rVV10 predicts that a sheet of ThTe3 (space group P21/m) (2 layers) (remark: doubtful) has an average electron effective mass of 0.40 m0.
PBE+D3(BJ) gives InGaSSe (space group R3m) an average electron effective mass of 0.12 m0.
PBEsol+D3 predicts that Ge₂SnN₄ (space group Cc) has an average electron effective mass of 0.13 m0.
r2SCAN+D3(BJ) predicts that Al₄AsP₃ (space group P4̄3m) has an average electron effective mass of 0.30 m0.
PBE+D3(BJ) gives Mg₂Ge₃O₈ (space group C2/m) an average electron effective mass of 0.32 m0.
r²SCAN gives Al₄Ga₂NP₂As₃ (space group Cm) an average electron effective mass of 0.15 m0.
GGA-PBE predicts that MgSnZn₄O₆ (space group Cm) has an average electron effective mass of 0.40 m0.